PBEsol run on CrSnO4 (space group Cmmm) finished: mean atomic volume = 10.8 Å³ per atom
PBE run on Hf2TaTiO8 (space group P-4m2) finished: total magnetic moment per atom = 0.05 μB/atom
PBE run on Na5CoSO2 (space group P4/mmm) finished: maximum local spin moment = 1.756 μ_B
r2SCAN run on PtPd3Si4 (space group Pm), ε_biax = +1.2% in the (010) plane finished: mean atomic volume = 15.0 Å³ per atom